With r2SCAN meta-GGA, we obtain for a Ga atom (bonded to 4 O; 2.73 Å from the defect) at interstitial H (charge +1; as a hydroxyl; nearest metals In at 2.5 Å, In at 2.7 Å, Ga at 2.7 Å, Ga at 2.9 Å and In at 3.1 Å) in a-InGaZnO4 (remark: not checked against measurements; a learned potential made the glass; without the cell's charged background, about 0.2 eV higher per unit of positive charge; with the core hole its sign may differ) an initial-state gallium 1s core-electron binding energy minus its mean value in the film without defects of -0.05 eV and a defect-induced initial-state shift in the Ga 1s binding energy of the same atom of -0.16 eV. Calculations on the reaction Mo(cht)(CO)3 → Mo(cht)(CO)2* + CO (Mo(cht)(CO)3 = tricarbonyl(cycloheptatriene)molybdenum) at a full inhibitor layer of acetylacetone (enol) (bound by Hacac + NH2* → C5H7O2* + NH3; 3.4 per nm²) on a-Si3N4 with 4.3 NH2/nm² and 4.3 NH/nm² (1.16 nm² cell, gas at 10 Pa) with transition-state theory on optB88-vdW//r²SCAN+rVV10 (remark: not checked against measurements; from a constrained structure, not a true saddle; its edge-sharing tetrahedra may be unusually reactive; one patch of a glass that a learned potential made; the final products' energy is unknown; the slab has a lower form; with estimated vibrations) yield a log₁₀ of the net reaction rate per surface site (s⁻¹) at 150 °C, side reactions ignored of -68.4, a log₁₀ of the net reaction rate per surface site (s⁻¹) at 250 °C, side reactions ignored of -55.7 and a log₁₀ of the net reaction rate per surface site (s⁻¹) at 350 °C, side reactions ignored of -47.0. With HSE06-D3(BJ)//r²SCAN+rVV10, we obtain for the reaction O-Ru(C5H5)* + H2 → O-RuH* + CpH (co-reactant's ligand exchange; following O-H* + RuCp2 → O-Ru(C5H5)* + CpH; the grafted Ru is bonded to one O and one OH of the surface) on alpha-cristobalite SiO2 (101) surface, single silanol coverage 4.9 /nm² (1.63 nm² cell) (remark: r2SCAN+rVV10 missed its lab check on barriers; a spin crossing wasn't calculated) an activation barrier relative to the adsorbed state of 1.48 eV, a relative energy of the transition state (zero = separated reactants) of 1.11 eV, a reverse barrier height with respect to the products in their adsorbed state of 0.90 eV and an overall activation energy, largest rise from any state to a later one, with desorption included of 3.05 eV. With scalar-relativistic ωB97M-V, we obtain for the Ni–Bi pair (neutral atoms, isolated) (lowest electronic state found, spin-unrestricted) (remark: unlike r2SCAN's) a net unpaired electron count at an internuclear distance of 0.35 Å of 5 and a net unpaired electron count at an internuclear distance of 2 Å of 3. Calculations on Al on Zn's site next to Li on Zn's site in wurtzite ZnO (space group P63mc) (charge 0, atom: Li with 4 O at 1.94 to 2.10 Å, part of the defect) with PBEsol ΔSCF on r²SCAN geometries (remark: such values missed their lab check, which had only other elements) yield a Li 1s BE shift referenced to the lithium-on-zinc defect with charge -1 of 0.56 eV. With r²SCAN+rVV10, we obtain for polar orthorhombic (Pca21) HfO2 with Sn on 6.25% of the cation sites ((111) film at +2% biaxial strain, one quasi-random Hf30Sn2O64 cell, single domain, axis 1 the long one and 3 along the polarization as counted from fluorite) (remark: not checked against measurements) a C44 of 91 GPa, a C55 of 67 GPa and a C66 of 118 GPa. Calculations on a freestanding (011)-oriented Hf0.5Zr0.5O2 thin film 8 cation layers thick, cut from the ferroelectric orthorhombic Pca2_1 phase (polar axis c, Hf and Zr in alternate planes, at +1.5% biaxial strain, bare, faces named by its polarization as cut) with one-shot HSE06 on r²SCAN+rVV10 orbitals and geometries (remark: not checked against measurements; the film left that phase as it relaxed, and what it became depends on the search; the k-mesh can miss a band edge) yield an ionization energy at the positive polar face of 7.02 eV, an ionization potential of the negatively polarized surface of 7.01 eV, an electron affinity E_vac − EC on the side with positive bound polarization charge of 1.56 eV, an electron affinity of the negative polar surface of 1.56 eV and a computed bandgap energy (counting any surface states) of 5.45 eV. With r2SCAN meta-GGA, we obtain for an O atom (bonded to 1 In and 3 Zn at 2.00 to 2.18 Å) in amorphous In-Zn mixed oxide with a molar In-to-Zn ratio of 1:5 (defect-free, quenched sample 1) (remark: such values missed their lab check; a learned potential made the glass) a ¹⁷O quadrupolar coupling constant C_Q of 5.83 MHz and an asymmetry parameter of the nuclear quadrupole interaction of 0.44. Calculations on gaseous SnEtCl3 (name: trichloro(ethyl)tin) with r²SCAN-D4//ωB97X-D3(BJ) (remark: not checked against measurements) yield an IP_vert of 10.18 eV, an adiabatic IP of 9.57 eV, a VEA of 0.35 eV, an adiabatic electron affinity of 1.89 eV and a vertical photodetachment energy of the anion of 3.09 eV. Calculations on CH2CH(CH2)O adsorbed on Mo(321) with r²SCAN+rVV10//rev-vdW-DF2 (remark: the same calculation in rev-vdW-DF2 missed its lab check) yield an energy of formation from CH4(g), H2O(g) and H2(g) of 0.88 eV. Calculations on SiClOC(CH3)(CHC(CH3)(O))* → acac* + SiCl* on Co/Si-terminated CoSi2(110) (acac: acetylacetonate) with RPBE//rev-vdW-DF2 yield a reaction barrier measured from the adsorbed reactant of 0.81 eV. Calculations on the gas-phase reaction WO2F → WOF + O with r²SCAN+rVV10//PBE0-D3(BJ) (remark: not checked against measurements) yield an enthalpy of reaction at 298 K of 705.7 kJ/mol.